trigonal AlB3N2P2 (P3m1, No. 156); r2SCAN+rVV10; energy of formation -0.23 eV/atom
triclinic AlGa4In2S12Sc (P1, No. 1); MACE-MPA-0 (machine-learned potential) (remark: doubtful: it relaxed to a cell whose proportions differ from the given one's by over 8%); volume 21.9 Å³/atom